Simulation summary

Calculations on CoMoF5 (P-1) with r2SCAN+U yield an average volume per atom of 14.2 A^3/atom.

With r2SCAN meta-GGA, we obtain for Cu<sub>2</sub>K<sub>3</sub>F<sub>9</sub> (R-3c, rhombohedral) a formation energy of -2.33 eV/atom.

Calculations on SrFeSiO4 (P1) with r2SCAN+U yield a formation energy of -2.75 eV/atom.

With derived from VASP (r2SCAN) and from the RPA on formation and cohesion (on r2SCAN's orbitals), we obtain for CuSrN (P4<sub>2</sub>/mmc, tetragonal) a formation energy difference (RPA − DFT) of 0.05 eV/atom.

Calculations on TcLaNa<sub>13</sub>KSi<sub>4</sub>O<sub>20</sub> (P1, triclinic) with HSE06 hybrid DFT yield a computed minimum direct energy gap of 1.81 eV and a computed band gap including spin-orbit coupling of 1.81 eV.

Calculations on CuIrSi<sub>2</sub> (C2/m, monoclinic) with r2SCAN meta-GGA yield an average volume per atom of 14.1 A^3/atom.

Calculations on Al<sub>2</sub>Ta<sub>2</sub>Zr<sub>2</sub>HfSi (Cmcm, orthorhombic) with r2SCAN meta-GGA yield a net magnetization of 0.00 Bohr magnetons per atom.

With r2SCAN meta-GGA, we obtain for Lu2MoO5 (P2/m) an average volume per atom of 12.6 A^3/atom.

With r2SCAN+rVV10, we obtain for TiCuTeO<sub>5</sub> (C2/m, monoclinic) a formation energy of -1.84 eV/atom.

With r2SCAN meta-GGA, we obtain for Fe<sub>5</sub>V<sub>12</sub>B<sub>2</sub> (Cmmm, orthorhombic) an incompressibility of 156 GPa.

With r2SCAN meta-GGA, we obtain for CaMn3Ge (C2) an average volume per atom of 18.8 A^3/atom.

With r2SCAN meta-GGA, we obtain for the (111) face of Co<sub>10</sub>FeB<sub>3</sub> (Fm-3m, cubic) a surface energy σ of 2.44 J/m².

Calculations on AgMoAsS (R3m, rhombohedral) with HSE06 hybrid DFT yield a computed bandgap of 0.91 eV.

Calculations on AuIrO4 (C2/m) with r2SCAN meta-GGA (remark: the magnetic order is undecided) yield a net magnetization of 0.06 Bohr magnetons per atom.

With r2SCAN meta-GGA, we obtain for half-Heusler CuMgSb a modulus of rigidity (G) of 44 GPa and an E of 110 GPa.

Calculations on InCuCo<sub>2</sub>MnSi (Pmmn, orthorhombic) with r2SCAN meta-GGA (remark: the magnetic order is undecided) yield a net magnetization of 0.86 Bohr magnetons per atom.